Computed values

DFT (r2SCAN) predicts that an ultrathin sheet of SnZrS2Se2 [Pm] (2 monolayers) has a vacuum work function of 6.15 eV.
DFT (PBEsol) gives TiZrHf6O16 [Amm2] an average bond length from Zr to its 4 closest atoms of 2.004 Å.